formula & functional & remark & result & experimental value \\
\hline
InAs/In$_{0.1875}$Al$_{0.8125}$As$_{0.375}$Sb$_{0.625}$ heterojunction, pseudomorphic on In$_{0.75}$Al$_{0.25}$As(001) & HSE06 + SOC & - & conduction band offset ΔE$_c$ (positive if lower in the first layer) 1.27 eV; valence band offset ΔE$_v$ (positive if lower in the second layer) -0.103 eV; calculated E$_g$(first layer) 0.316 eV; calculated E$_g$(second layer) 1.48 eV & - \\
Ga$_{0.5}$In$_{0.5}$As/Ga$_{0.5}$In$_{0.5}$P heterojunction, pseudomorphic on In$_{0.25}$Al$_{0.75}$As(001) & HSE06 + SOC & - & conduction band offset ΔE$_c$ (positive if lower in the first layer) 0.513 eV; valence band offset ΔE$_v$ (positive if lower in the second layer) 0.439 eV; calculated E$_g$(first layer) 0.727 eV; calculated E$_g$(second layer) 1.68 eV & - \\
GaSb$_{0.5}$As$_{0.5}$/In$_{0.0625}$Al$_{0.875}$Ga$_{0.0625}$As heterojunction, pseudomorphic on In$_{0.05}$Ga$_{0.95}$As(001) & HSE06 + SOC & - & conduction band offset ΔE$_c$ (positive if lower in the first layer) -0.0469 eV; valence band offset ΔE$_v$ (positive if lower in the second layer) 1.13 eV; calculated E$_g$(first layer) 0.863 eV; calculated E$_g$(second layer) 1.95 eV & - \\
K$_{0.5}$Na$_{0.5}$Ta$_{0.5}$Sb$_{0.5}$O$_3$/PbZrO$_3$ heterojunction, pseudomorphic on NdScO$_3$(001) & a dielectric-dependent hybrid + SOC & this method failed a lab check: barrier for electrons & conduction band offset ΔE$_c$ (positive if lower in the first layer) -0.273 eV & - \\
Ga$_{0.3125}$In$_{0.6875}$As/In$_{0.4375}$Al$_{0.5625}$As$_{0.5625}$P$_{0.4375}$ heterojunction, pseudomorphic on In$_{0.25}$Ga$_{0.75}$As(001) & HSE06 + SOC & - & conduction band offset ΔE$_c$ (positive if lower in the first layer) 0.836 eV; valence band offset ΔE$_v$ (positive if lower in the second layer) 0.642 eV; calculated E$_g$(first layer) 0.505 eV; calculated E$_g$(second layer) 1.98 eV & - \\
GaSb$_{0.6875}$As$_{0.3125}$/In$_{0.1875}$Al$_{0.6875}$Ga$_{0.125}$As heterojunction, pseudomorphic on In$_{0.25}$Ga$_{0.75}$As(001) & HSE06 + SOC & - & conduction band offset ΔE$_c$ (positive if lower in the first layer) 0.0609 eV; valence band offset ΔE$_v$ (positive if lower in the second layer) 1.13 eV; calculated E$_g$(first layer) 0.727 eV; calculated E$_g$(second layer) 1.91 eV & - \\
In$_{0.5625}$Al$_{0.0625}$Ga$_{0.375}$As/Al$_{0.3125}$Ga$_{0.6875}$As$_{0.4375}$Sb$_{0.5625}$ heterojunction, pseudomorphic on InP(001) & HSE06 + SOC & - & conduction band offset ΔE$_c$ (positive if lower in the first layer) 0.784 eV; valence band offset ΔE$_v$ (positive if lower in the second layer) -0.348 eV; calculated E$_g$(first layer) 0.691 eV; calculated E$_g$(second layer) 1.13 eV & - \\
NaSbO3/SrTiO3 on SrTiO3(001) & a dielectric-dependent hybrid + SOC & this method failed a lab check: barrier for electrons & conduction band offset ΔE$_c$ (positive if lower in the first layer) 1.22 eV & - \\
In$_{0.5}$Ga$_{0.5}$As$_{0.9375}$P$_{0.0625}$/Al$_{0.9375}$In$_{0.0625}$As heterojunction, pseudomorphic on InP(001) & HSE06 + SOC & - & conduction band offset ΔE$_c$ (positive if lower in the first layer) 0.629 eV; valence band offset ΔE$_v$ (positive if lower in the second layer) 0.333 eV; calculated E$_g$(first layer) 0.698 eV; calculated E$_g$(second layer) 1.66 eV & - \\
In$_{0.3125}$Ga$_{0.6875}$As$_{0.125}$Sb$_{0.875}$/In$_{0.25}$Al$_{0.75}$As$_{0.5}$Sb$_{0.5}$ heterojunction, pseudomorphic on GaSb(001) & HSE06 + SOC & - & conduction band offset ΔE$_c$ (positive if lower in the first layer) 0.483 eV; valence band offset ΔE$_v$ (positive if lower in the second layer) 0.561 eV; calculated E$_g$(first layer) 0.333 eV; calculated E$_g$(second layer) 1.38 eV & - \\
Ge0.375Si0.625/Ge0.5625Si0.4375 heterojunction, pseudomorphic on Ge0.375Si0.625(001) & HSE06 + SOC & - & conduction band offset ΔE$_c$ (positive if lower in the first layer) 0.119 eV; valence band offset ΔE$_v$ (positive if lower in the second layer) -0.193 eV; calculated E$_g$(first layer) 0.990 eV; calculated E$_g$(second layer) 0.916 eV & - \\
Ge$_{0.90625}$Si$_{0.09375}$/Ge$_{0.78125}$Si$_{0.21875}$ heterojunction, pseudomorphic on Si$_{0.75}$Ge$_{0.25}$(001) & HSE06 + SOC & - & conduction band offset ΔE$_c$ (positive if lower in the first layer) -0.0564 eV; valence band offset ΔE$_v$ (positive if lower in the second layer) 0.133 eV; calculated E$_g$(first layer) 0.634 eV; calculated E$_g$(second layer) 0.710 eV & - \\
GaSb/Al$_{0.4375}$Ga$_{0.5625}$As$_{0.25}$Sb$_{0.75}$ heterojunction, pseudomorphic on AlAs$_{0.25}$Sb$_{0.75}$(001) & HSE06 + SOC & - & conduction band offset ΔE$_c$ (positive if lower in the first layer) 0.136 eV; valence band offset ΔE$_v$ (positive if lower in the second layer) 0.349 eV; calculated E$_g$(first layer) 0.650 eV; calculated E$_g$(second layer) 1.14 eV & - \\
NaSbO$_3$/PbGeO$_3$ heterojunction, pseudomorphic on NaSbO$_3$(001) & a dielectric-dependent hybrid + SOC & this method failed a lab check: barrier for electrons & conduction band offset ΔE$_c$ (positive if lower in the first layer) -1.22 eV & - \\
K$_{0.5}$Na$_{0.5}$Ta$_{0.5}$Sb$_{0.5}$O$_3$/PbTiO$_3$ heterojunction, pseudomorphic on NdScO$_3$(001) & a dielectric-dependent hybrid + SOC & this method failed a lab check: barrier for electrons & conduction band offset ΔE$_c$ (positive if lower in the first layer) -1.03 eV & - \\
Ga$_{0.125}$In$_{0.875}$As/AlSb$_{0.4375}$As$_{0.5625}$ heterojunction, pseudomorphic on In$_{0.375}$Al$_{0.625}$As(001) & HSE06 + SOC & - & conduction band offset ΔE$_c$ (positive if lower in the first layer) 0.958 eV; valence band offset ΔE$_v$ (positive if lower in the second layer) 0.172 eV; calculated E$_g$(first layer) 0.376 eV; calculated E$_g$(second layer) 1.51 eV & - \\
Ge/Si0.3125Ge0.59375Sn0.09375 on Ge(001) & HSE06 + SOC & - & conduction band offset ΔE$_c$ (positive if lower in the first layer) 0.0111 eV; valence band offset ΔE$_v$ (positive if lower in the second layer) 0.111 eV; calculated E$_g$(first layer) 0.716 eV; calculated E$_g$(second layer) 0.838 eV & - \\
CdTe/Mg$_{0.0625}$Cd$_{0.9375}$Te heterojunction, pseudomorphic on Cd$_{0.6875}$Mg$_{0.3125}$Te(001) & HSE06 + SOC & - & conduction band offset ΔE$_c$ (positive if lower in the first layer) 0.0561 eV; valence band offset ΔE$_v$ (positive if lower in the second layer) 0.0399 eV; calculated E$_g$(first layer) 1.26 eV; calculated E$_g$(second layer) 1.36 eV & - \\
GaAs0.6875Sb0.3125/In0.0625Al0.9375As on In0.035Al0.965As(001) & HSE06 + SOC & - & conduction band offset ΔE$_c$ (positive if lower in the first layer) 0.104 eV; valence band offset ΔE$_v$ (positive if lower in the second layer) 0.974 eV; calculated E$_g$(first layer) 0.890 eV; calculated E$_g$(second layer) 1.97 eV & - \\
Ga$_{0.5625}$In$_{0.4375}$As/AlSb$_{0.25}$As$_{0.75}$ heterojunction, pseudomorphic on In$_{0.25}$Al$_{0.75}$As(001) & HSE06 + SOC & - & conduction band offset ΔE$_c$ (positive if lower in the first layer) 0.614 eV; valence band offset ΔE$_v$ (positive if lower in the second layer) 0.255 eV; calculated E$_g$(first layer) 0.743 eV; calculated E$_g$(second layer) 1.61 eV & - \\
Zn0.5625Cd0.4375Se/Zn0.25Mg0.75Se on Zn0.625Cd0.375Se(001) & HSE06 + SOC & - & conduction band offset ΔE$_c$ (positive if lower in the first layer) 0.698 eV; valence band offset ΔE$_v$ (positive if lower in the second layer) 0.640 eV; calculated E$_g$(first layer) 1.80 eV; calculated E$_g$(second layer) 3.14 eV & - \\
In0.5625Ga0.4375As/In0.25Al0.0625Ga0.6875As0.75Sb0.25 on InP(001) & HSE06 + SOC & - & conduction band offset ΔE$_c$ (positive if lower in the first layer) 0.255 eV; valence band offset ΔE$_v$ (positive if lower in the second layer) -0.208 eV; calculated E$_g$(first layer) 0.601 eV; calculated E$_g$(second layer) 0.647 eV & - \\
GaN/Ga$_{0.75}$Al$_{0.25}$N heterojunction, pseudomorphic on GaN(0001) & HSE06 + SOC & - & conduction band offset ΔE$_c$ (positive if lower in the first layer) 0.278 eV; calculated E$_g$(first layer) 3.22 eV; calculated E$_g$(second layer) 3.68 eV & the interface of GaN with Al0.25Ga0.75N: conduction band offset = 0.36 eV (in size) \\
In$_{0.125}$Ga$_{0.875}$As$_{0.125}$Sb$_{0.875}$/In$_{0.125}$Al$_{0.25}$Ga$_{0.625}$As$_{0.125}$Sb$_{0.875}$ heterojunction, pseudomorphic on GaSb(001) & HSE06 + SOC & - & conduction band offset ΔE$_c$ (positive if lower in the first layer) 0.248 eV; valence band offset ΔE$_v$ (positive if lower in the second layer) 0.119 eV; calculated E$_g$(first layer) 0.404 eV; calculated E$_g$(second layer) 0.771 eV & - \\